Calculated properties

- Mg8Rh4BeB23(213) surface (Pm): DFT-r2SCAN γ_surf 1.92 J/m²
- Sr4As2O (I4/mmm), (101) surface: DFT-r2SCAN γ_surf 0.66 J/m²
- Ti2Co3Si(10-11) surface (P63/mmc): DFT-r2SCAN γ_surf 2.47 J/m²
- V5B6(116) surface (I41/amd): DFT-r2SCAN γ_surf 3.24 J/m²
- Li2Pt2Ga3Si(201) surface (P-4m2): DFT-r2SCAN γ_surf 0.75 J/m²
- Ta4RePt2(001) surface (P21/m): DFT-r2SCAN γ_surf 2.33 J/m²
- RaTiO3(210) surface (Pm-3m): r2SCAN+rVV10 γ_surf 0.90 J/m²
- Cu3VSe2S2 (Cmm2), (110) surface: DFT-r2SCAN (remark: may be polar) γ_surf 0.67 J/m²